- Pb7Bi4Se13(11-1) slab (space group C2/m, monoclinic): r2SCAN+rVV10 surface energy γ 0.47 J m-2